r2SCAN+rVV10 run on benzotriazole adsorbed on amorphous SiO2 with 4.1 Si-CH3 per nm², coverage 0.69 per nm², intact (remark: not checked against measurements; one small patch, and a learned potential made the glass) finished: adsorption energy, negative when adsorption is favourable = -0.88 eV